- an adatom of Ni on free-standing monolayer 1T-HfSe2: HSE (remark: such sites, shapes and spins missed their lab check) net magnetic moment from spin at q = +2 2 μB, nearest-neighbor Ni–Se distance in charge state +2 2.35 Å, height of the Ni atom above the outermost atomic plane (q = +2) 0.99 Å, Bader net charge on nickel in charge state +2 0.73 e, net magnetic moment from spin at q = +1 1 μB, nearest-neighbor Ni–Se distance in charge state +1 2.32 Å
- the gas-phase ion-pair formation e⁻ + ZrCpCl → ZrCl⁺ + Cp⁻ + e⁻: CCSD(T)//ωB97X-D3(BJ) (remark: not checked against measurements) thermochemical reaction threshold ΔE(0 K) 9.88 eV
- pristine TiN(100), reaction SiPh(OMe)3 → C9H13O3Si* + H* (by C-H scission, with the H going to the surface's N; SiPh(OMe)3 = trimethoxy(phenyl)silane), 1.16 nm² surface unit cell, gas-phase pressure of 10 Pa: transition-state theory on r2SCAN+rVV10 (remark: this method missed its lab check on sticking probabilities; crowded by its periodic images; the product can fall back, so it assumes a further step that takes 1 s; with estimated vibrations) log10 of the site-normalized net reaction rate in s⁻¹ at 150 °C, with competing channels neglected -11.2, log10 of the site-normalized net reaction rate in s⁻¹ at 250 °C, with competing channels neglected -8.6, log10 of the site-normalized net reaction rate in s⁻¹ at 350 °C, with competing channels neglected -6.9, log10 of the site-normalized net reaction rate in s⁻¹ at 450 °C, with competing channels neglected -7.3
- the aqueous cleavage of the Si-N bond of Si(OH)3-NHBH2 (a cluster model of SiBN) by HF, 3 further explicit waters, etchant at 1 mol/L, associative path: ωB97M-V/SMD//B3LYP-D4 (remark: this method missed its lab check; the change with temperature is unreliable; ωB97M-V's Si-N barriers are far below those from measured etch rates) largest free energy barrier at 80 °C measured from the reactants or any preceding minimum 84.2 kJ mol⁻¹, decadic logarithm of the Eyring–Polanyi rate per bond in s⁻¹ at 80 °C with etchant at 1 mol dm⁻³ 0.4
- bare copper(111), reaction CHO2* + H2 → HCOOH + H* at a full inhibitor layer of HCOOH (bound by HCOOH → CHO2* + ½ H2; 6.7 per nm²), 1.48 nm² surface unit cell, gas-phase pressure of 10 Pa: transition-state theory on r2SCAN+rVV10 (remark: this method missed its lab check on layers' densities and losses) Arrhenius activation energy of the reaction from the adsorbed state at 250 °C 0.52 eV, log10 of the pre-exponential factor for the reaction from the adsorbed state in s⁻¹ at 250 °C 11.6, lg(k/s⁻¹) for the reaction starting from the adsorbed state, 250 °C 6.5, log10 of the back-reaction rate constant in s⁻¹ at 250 °C 5.1, −kB d ln k_des/d(1/T) of the gaseous product at 250 °C 1.00 eV, log10 of the product desorption prefactor in s⁻¹ (250 °C) 17.1
- Cu cluster of 5 atoms on the Si(111) surface, each top Si site bearing a single CH3, lowest-energy structure found, unreacted with the surface: r2SCAN+rVV10 (remark: this method missed its lab check; an atom lies within the surface; may include a change of the surface itself; includes the cost of raising sunken adatoms to the surface) energy gain per atom on clustering of isolated adatoms (positive if clustering is favorable) -0.19 eV, adatom detachment energy (one atom, final state an isolated adatom) 0.30 eV
- P21/c Hf0.5Zr0.5O2 with 6.25% of the cations replaced by Ce, in-plane lattice fixed to the polar phase's (001) plane at +3% biaxial strain, most stable orientation of this phase, one Hf15Zr15Ce2O64 special quasirandom structure: LDA (remark: not checked against measurements) mean static relative permittivity at constant strain 19.6, static permittivity normal to the film at fixed strain, with its long axis in the film's plane and its twofold axis in the film's plane 21.8, ε∞ (mean) 5.26, minimum principal value of the static relative permittivity tensor at fixed strain 16.8, intermediate principal static κ at fixed strain 20.2, maximum principal value of the clamped static dielectric tensor (constant strain) 21.8
- tantalum trialuminide (I4/mmm, no. 139), stoichiometric compound, Al3Ti-type (D0_22) structure: RPBE + transition-state theory with r2SCAN vibrations (remark: the same calculation in r2SCAN missed its lab check on diffusion in compounds; a lower path may exist) in-plane (basal) diffusion activation energy Q of Al at 300 °C (net atomic transport, not tracer) 2.38 eV, log10 of the mass-transport (not tracer) diffusion coefficient of Al in cm²/s at 100 °C in the basal plane -33.4, log10 of the mass-transport (not tracer) diffusion coefficient of Al in cm²/s at 300 °C in the basal plane -22.2, log10 of the mass-transport (not tracer) diffusion coefficient of Al in cm²/s at 400 °C in the basal plane -19.1
- isolated neutral V–Au diatomic system, lowest electronic state found, head-on collision, vs. center-of-mass energy: scalar-relativistic ωB97M-V (remark: not checked against measurements) closest-approach distance at 1 eV 1.900 Å, closest-approach distance at 3 eV 1.796 Å, closest-approach distance at 10 eV 1.598 Å, closest-approach distance at 30 eV 1.362 Å, closest-approach distance at 100 eV 1.095 Å, closest-approach distance at 300 eV 0.866 Å
- isolated Cu atom adsorbed at the B-type ledge of Au(111) (triangular microfacet geometry): r2SCAN+rVV10 (remark: this method missed its lab check on metal adatoms) adatom adsorption energy at the lower step edge, referenced to the isolated atom (negative if bound) -3.711 eV
- aqueous half-reaction [MoF(OH)3(H2O)2] + H⁺ + e⁻ ⇌ [MoF(OH)2(H2O)3]: LC-ωPBE-D3(BJ)/SMD//B3LYP-D4 with no outer waters (remark: the same calculation in ωB97M-V/SMD missed its lab check; the method's mean absolute error on like measurements is 0.44 V) standard half-cell reduction potential versus SHE -0.21 V
- amorphous gallium zinc oxide with an atomic Ga:Zn ratio of 1:1, O atom (bonded to 1 Ga and 3 Zn; 3.68 Å from the defect) at an O vacancy (charge +2; the missing O was bonded to 1 Ga and 3 Zn; nearest metals Ga at 2.1 Å, Zn at 2.2 Å, Zn at 2.2 Å, Zn at 2.2 Å and Ga at 3.0 Å): r²SCAN (remark: such values missed their lab check; a learned potential made the glass; includes a lasting rearrangement of the glass) oxygen-17 quadrupolar coupling C_Q 1.72 MHz, η (EFG) 0.45
- tetragonal P42/nmc Hf0.5Zr0.5O2, in-plane lattice fixed to the polar phase's (101) plane at 0% biaxial strain, most stable orientation of this phase, one Hf16Zr16O64 special quasirandom structure: r²SCAN (remark: the same calculation in r2SCAN+rVV10 missed its lab check) mean static relative permittivity at constant strain 71.8, static permittivity normal to the film at fixed strain, with its fourfold axis at about 45° to the film's normal 59.8, minimum principal value of the static relative permittivity tensor at fixed strain 17.4, intermediate principal static κ at fixed strain 95.2, maximum principal value of the clamped static dielectric tensor (constant strain) 102.9
- hydroxylated w-ZnO(0001) with a bridging OH coverage of 5.6 nm⁻², surface O atom (bonded to H and Zn, and to Hf of the adsorbate; donating an H bond to O; 0.6 Å above the adsorbate-free surface's top heavy atom) beside the adsorbed product of the step O-H* + HfCl4 → O-HfCl3* + HCl, adsorption density 0.92 nm⁻²: r2SCAN ΔSCF on r2SCAN+rVV10 geometries (remark: its lab check passed, but had no case like this; the slab has an unscreened polarization field; the slab's own field lowers the top's lines by roughly 0.2 eV against the substrate's; the product may have lower forms) BE(O 1s) relative to E_vac of the surface prior to adsorption (single-line experimental calibration) 533.67 eV, XPS chemical shift of O 1s from the substrate component 0.39 eV, O 1s initial-state shift vs. the substrate line -0.36 eV
- Mn:HfO2 in the non-polar Pbcn phase, with Mn on 3.12% of cation sites and compensating V_O on 1.56% of O sites, fully relaxed Hf31MnO63 supercell, one special quasi-random structure: r2SCAN+rVV10 effective coordination of Mn atoms 4.9, mean bond length around Mn 2.093 Å, effective coordination of Hf atoms 5.8, mean bond length around Hf 2.077 Å, effective coordination of O atoms 2.9, mean bond length around O 2.078 Å
- N outdiffusion at θ-CuAl2(001) (Al termination), most weakly bound atom of a 9.6 atoms/nm² N adlayer (7 per cell), the rest remaining adsorbed, from its most stable site at a depth of 2.15–4.3 Å to its most stable subsurface site within 2.15 Å of the surface: RPBE on rescaled rev-vdW-DF2 geometries (remark: not checked against measurements; the layer reconstructs the surface, and other reconstructions may be lower; a whole plane shifted sideways, so it may depend on the slab's size; metastable, as a structure with another adatom moved lies lower; a lower minimum on the inner side makes the barrier from there higher; the saddle leads to a state with another adatom moved) Ea (overall, without ZPE) 1.08 eV
- cubic Y2O3 (Ia-3), F on O's site, charge -1, atom: O with 4 Y at 2.21 to 2.30 Å and 1 F at 2.56 Å, 2.6 Å from the defect: r²SCAN O Bader charge q (ground state) -1.46 e, O Bader charge variation ΔQ with respect to the perfect lattice 0.01 e
- hydrogenated amorphous SiCN with 21 atomic percent hydrogen (simulated as Si46N32C26H28), reaction Si-N + HF → Si-F + H-N of one molecule with one Si-N bond, for one 1.77 Å bond between the attacked Si (bound to 1 H, 3 N) and the leaving N (bound to 3 Si, at 113° and 116° to the bond), selected for a low-energy transition state: r2SCAN on r2SCAN+rVV10 geometries (remark: barely checked against measurements; the glass is a bond-switching model; this glass's gap and easiest reactions may be those of defects; probably about 0.2 eV too low, to judge by coupled cluster on molecules) energy of the transition state with respect to the separated reactants (free molecule and glass) -0.10 eV, barrier height from the molecule's lowest-energy configuration adjacent to the bond 0.26 eV
- gaseous MoOClI, name: chloroiodooxomolybdenum: PBE0-D3(BJ)//ωB97X-D3(BJ) (remark: not checked against measurements; probably a little low, as the bonds to iodine come out too short) vertical electron affinity 1.98 eV, negative-ion vertical detachment energy 2.13 eV
- Ru(0001), with a quarter layer of O in hcp hollows (2×2), surface Ru atom (bonded to 9 Ru, and to O of the adsorbate; 1.2 Å below the adsorbate-free surface's top heavy atom) beside the adsorbed product of the step MoO2Cl2 → MoO2Cl* + Cl*, coverage 0.99 per nm²: r2SCAN ΔSCF on r2SCAN+rVV10 geometries (remark: its lab check passed, but had no case like this; the product may have lower forms) Ru 3d5/2 binding energy (referenced to the Fermi level, calibrated to one measured line) 279.94 eV, XPS chemical shift of Ru 3d5/2 from the substrate component -0.05 eV, Ru 3d5/2 initial-state shift vs. the substrate line -0.04 eV, final-state contribution to the Ru 3d5/2 core-level shift relative to the substrate peak -0.01 eV
- dissociation of adsorbed SiH2Cl2 into adsorbed SiHCl2 and H on Co/Si-terminated CoSi(100) with 20.5 preadsorbed Co atoms per nm², slab area 1.17 × 10⁻¹⁴ cm² per cell: optB88-vdW//rev-vdW-DF2 (remark: the same calculation in rev-vdW-DF2 missed its lab check on clean surfaces' barriers; it may split as it lands; the saddle is mainly another motion than the bond's breaking; further bonds break past the saddle) forward barrier Ea,fwd, referenced to the adsorbed reactant 0.07 eV
- dissociative ionization of gaseous SiHBr3 into SiHBr2 + Br⁺ + 2 e⁻ by electron impact: PBE0-D3(BJ)//ωB97X-D3(BJ) (remark: not checked against measurements) thermochemical reaction threshold ΔE(0 K) 15.55 eV
- adsorption of SiH4 on GaAs(100)-(2×2) with As–As dimers, each bonded to one H, molecularly adsorbed at 0.78 per nm²: RPBE-D3//r2SCAN+rVV10 (remark: not checked against measurements) adsorption energy (negative if bound) -0.26 eV
- C interstitial at the (2 -3 5)/(-1 0 -1) asymmetric GB (104°) of NiSi (MnP structure), site at rank 104 of 147 in descending stability according to a machine-learned interatomic potential, solute atoms per area 0.79 nm⁻²: LAK + Landauer transport (remark: the same calculation in r2SCAN missed its lab check on pure metals' clean boundaries; may depend on the cell's size; may not be converged) solute contribution to the specific grain boundary resistance 0.2 fΩ m², resistance-area product 2.21 fΩ m², mean probability of electron backscattering into the (2 -3 5) grain for incidence from that grain 55.2 %, mean probability of electron backscattering into the (-1 0 -1) grain for incidence from that grain 58.3 %, ballistic Landauer conductance per unit area 0.2573 ×10¹⁵ S/m²
- β-silicon carbide, W_C, +2 charge state, W displaced from the lattice site on relaxation, without phonon–carrier scattering: HSE06 (partly with r2SCAN force constants) + T-matrix and Boltzmann transport (remark: the same calculation in r2SCAN missed its lab check on dopants that give free carriers; the defect's scattering is probably a little low; may not be converged in the phonon mesh; rough, as it's largely extrapolated to long waves; from a small supercell, whose images affect the defect strongly) 300 K lattice thermal conductivity at a defect density of 1E21 cm-3 36.5 W/(m·K)
- gaseous TaMeCl3, name: trichloro(methyl)tantalum: binary-encounter-Bethe (BEB) theory on Hartree-Fock orbitals with an ωB97M-V threshold (remark: not checked against measurements; Hartree-Fock's electronic state may differ from DFT's) ionization rate constant Kiz for Maxwellian electrons at Te = 2 eV 4.4e-16 m³/s, ionization rate constant Kiz for Maxwellian electrons at Te = 3 eV 3.2e-15 m³/s, ionization rate constant Kiz for Maxwellian electrons at Te = 5 eV 2.1e-14 m³/s, ionization rate constant Kiz for Maxwellian electrons at Te = 10 eV 1.1e-13 m³/s
- α-cristobalite SiO2(101) with 4.9 Si-CH3 per nm², O atom (in O3; bonded to O, and to Si of the surface) of reacted O3 (turned into CH3O3 (with CH3 from the slab, on Si)), coverage 0.61 per nm²: r2SCAN ΔSCF on r2SCAN+rVV10 geometries (remark: its lab check passed, but had no case like this; other products may be lower) O 1s initial-state shift vs. the substrate line 1.62 eV
- first intermediate in the aqueous cleavage of the Si-Si bond of Si(OH)-Si at a corner of a ten-atom cage cut from silicon and capped with H, as on a (111) face (a cluster model of silicon) by F⁻, 3 further explicit waters, etchant at 1 mol/L, associative path; at this point: adduct: B3LYP-D4/C-PCM Si-Si bond distance (bond to the leaving group) 2.494 Å, d(Si–F) of the new bond 1.825 Å, angle between the newly bound group and the leaving group at the reaction center 174 degrees
- an isolated pair of neutral N and Ne atoms, lowest electronic state found, relative to the separate atoms: scalar-relativistic PBE0 (remark: not checked against measurements) E_int at R = 0.7 Å 61.01 eV, E_int at R = 0.8 Å 35.79 eV, E_int at R = 0.9 Å 22.07 eV, E_int at R = 1 Å 14.43 eV, E_int at R = 1.1 Å 10.02 eV, E_int at R = 1.2 Å 7.382 eV
- an isolated pair of neutral S and Rb atoms, lowest electronic state found, relative to the separate atoms: scalar-relativistic PBE0 (remark: not checked against measurements) E_int at R = 0.5 Å 1176.7 eV, E_int at R = 0.6 Å 663.5 eV, E_int at R = 0.7 Å 409.8 eV, E_int at R = 0.8 Å 269.9 eV, E_int at R = 0.9 Å 181.7 eV, E_int at R = 1 Å 121.9 eV
- 4.5×10²⁰ cm⁻³ Ga-doped SiC (polytype 3C, F-43m, Si-site dopant fraction 0.926%), neutral dopants on a regular lattice, r2SCAN cell of the dopant-free crystal, SOC off: TASK on r2SCAN geometries (remark: not checked against measurements) E_VBM − EF (pristine host, rigid bands, equal hole concentration) 0.068 eV, rigid-band density of states at the Fermi level of the undoped host at the same hole concentration 9.1e+21 per eV per cm³
- polar-face SiO2/4H-SiC structure with one Si atom near the interface replaced by C, 0.8 Å into the 4H-SiC from interface 1, the Si face, (0001), of 4H-SiC against SiO2, at a site bonded to 3 C + 1 O: r²SCAN (remark: one site in one model; not converged with the cell's size; the same calculation in HSE06 missed its lab check) effective U for charge state -1 0.23 eV